First-principles data

At the DFT-LDA level, polar orthorhombic (Pca21) HfO2 with Al on 6.25% of the cation sites, Sc on 6.25% of the cation sites and compensating vacancies on 3.12% of the O sites (stress-free, one quasi-random Hf28Al2Sc2O62 cell, lowest unconstrained path found for polarization reversal in 32 formula units) (remark: not checked against measurements) shows a switching barrier of 9.9 meV per formula unit.